Simulation summary

- CH₂CHCH₂ on CO-precovered Ir(211) (7.3 CO/nm²), lateral cell area: 1.09 nm²: rev-vdW-DF2 (remark: this method missed its lab check on clean surfaces; the layer rearranges into a higher form than its reference, and a lower one may exist; the layer has a lower arrangement that the search missed) ΔE_f [CH₄(g)/H₂(g) reference] 1.61 eV, change in E_ads with respect to the pristine surface (positive = less strongly bound) 0.82 eV
- Ti on Si's site near the interface of pseudomorphic Si0.75Ge0.25 on Si(001), 2.1 Å into the Si0.75Ge0.25 from interface 1, at a site bonded to 4 Si, Fermi level at the VBM of Si0.75Ge0.25, against hcp Ti and Si: DFT-r2SCAN (remark: one site in one model; not checked against measurements) E^f (q = 0) 2.07 eV, E^f (q = -1) 2.55 eV
- Ge on Si's site near the interface of SiO2 on Si0.5Ge0.5(001) strained to Si, 3.0 Å into the amorphous SiO2 from interface 1, at a site bonded to 4 O, Fermi level at the VBM of Si0.5Ge0.5, against Ge and Si: DFT-r2SCAN (remark: one site in one model; not checked against measurements) E^f (q = 0) 3.84 eV
- atomic H adsorbed on Rh(100): RPBE//rev-vdW-DF2 (remark: the same calculation in rev-vdW-DF2 missed its lab check) formation energy with H₂(g) as the reference state -0.37 eV
- Al(CH3CH(CH2)CH3)(Me-amd) adsorbed on Al-terminated Ni2Al3(10-11), Me-amd: N,N'-dimethylacetamidinate: rev-vdW-DF2 (remark: this method missed its lab check) formation energy referenced to solid Al and gas-phase CH₄, NH₃ and H₂ 3.54 eV
- Si vacancy near the interface of nitrided SiO₂ on the polar faces of 4H-SiC, 6.4 Å into the 4H-SiC from interface 2, the C face, (000-1), of 4H-SiC against nitrided SiO2, at a site bonded to 4 C, Fermi level at the VBM of 4H-SiC, against Si: DFT-r2SCAN (remark: one site in one model; not checked against measurements) E^f (q = -1) 8.56 eV, E^f (q = -2) 10.52 eV, E^f (q = -3) 12.88 eV, E^f (q = -4) 15.67 eV
- N vacancy close to the Al₀.₂₅Ga₀.₇₅N(0001)/Al₂O₃ interface, 6.1 Å into the Al0.25Ga0.75N from interface 2, the N face, (000-1), of Al0.25Ga0.75N against Al2O3, at a site bonded to 1 Al + 3 Ga, Fermi level at the VBM of Al0.25Ga0.75N, against N2 molecules: DFT-r2SCAN (remark: one site in one model; not checked against measurements) E^f (q = +3) 1.90 eV, E^f (q = +2) 2.06 eV, E^f (q = +1) 2.11 eV, E^f (q = 0) 4.72 eV, E^f (q = -1) 7.62 eV
- N on O's site near the interface of SiO2 on the polar faces of Al0.25Ga0.75N, 5.6 Å into the amorphous SiO2 from interface 1, the metal face, (0001), of Al0.25Ga0.75N against SiO2, at a site bonded to 2 Si, Fermi level at the VBM of Al0.25Ga0.75N, against N2 molecules and O2 molecules: HISS (remark: one site in one model; not checked against measurements) E^f (q = +1) 4.19 eV, E^f (q = 0) 5.14 eV, E^f (q = -1) 8.28 eV
- SiH₃SiHSiH₃ surface species on the silicon termination of C54-TiSi₂(111) with CH₃ preadsorbed at an areal density of 10.3 nm⁻², lateral cell area: 1.36 nm²: r2SCAN+rVV10//rev-vdW-DF2 (remark: the same calculation in rev-vdW-DF2 missed its lab check on clean surfaces; the surface itself rearranges; the layer has a lower arrangement that the search missed; may include a further rebuilding of the surface) ΔE_f [SiH₄(g)/H₂(g) reference] 1.09 eV
- SiH₂Cl(ads) on Mo₃Si(110) (Si-term., 3.7 N(CH₃)₂/nm² preadsorbed), lateral cell area: 1.35 nm²: rev-vdW-DF2 (remark: this method missed its lab check on clean surfaces; the layer rearranges into a higher form than its reference, and a lower one may exist; the search may have missed a lower arrangement of the layer) formation energy relative to SiH₄(g), HCl(g) and H₂(g) -1.66 eV, change in E_ads with respect to the pristine surface (positive = less strongly bound) 0.32 eV
- Hf(CH3)2(NH3)Cp2 adsorbed on Hf/N-terminated HfN(100): r2SCAN+rVV10//rev-vdW-DF2 (remark: the same calculation in rev-vdW-DF2 missed its lab check; an adsorbate's ring lies on the surface, and has nearly left its metal) formation energy referenced to solid Hf and gas-phase CH₄, NH₃ and H₂ 8.69 eV
- CF₂C(O)CHC(CF₃)O adsorbate on Al/Cu-terminated η2-CuAl(001) slab (axes b < c < a): optB88-vdW//rev-vdW-DF2 (remark: the same calculation in rev-vdW-DF2 missed its lab check; some starts fell apart, so it may be short-lived) E_form using H₂O, CH₄, HF and H₂ gases as references 6.21 eV